DFT results

Within r2SCAN, the 99Ru Mössbauer spectrum of Sc2Ru2Al (Immm) is found to have an isomeric shift of ruthenium referred to Ru metal of 0.13 mm/s, an electric quadrupole interaction parameter eQV_zz for ruthenium of -0.88 mm/s, an EFG tensor eigenvalue V_zz for Ru of -11.3 ×10²¹ V/m² and an electric field gradient asymmetry η at the ruthenium nucleus of 0.40. Within r2SCAN, SrAg2Sn2 (No. 139) is found to have an interband ε_2 at 3 eV of 11 and an interband ε_2 at 5 eV of 5.5. Within r2SCAN+U+rVV10, Rb2VIBr5 (Imm2) is found to have a number of electrons in occupied 4p states per Rb atom of 6.0, a VBM-referenced center of mass of the occupied Rb 4p partial DOS of -9.84 eV, a number of electrons in occupied 3d states per V atom of 3.4, a VBM-referenced center of mass of the occupied V 3d partial DOS of -2.68 eV, a number of electrons in occupied 5p states per I atom of 5.4 and a VBM-referenced center of mass of the occupied I 5p partial DOS of -1.29 eV. NiSn(PO4)2 (No. 11) was studied in r2SCAN+U, where its absolute local spin moment on Ni including SOC equals 1.72 μ_B.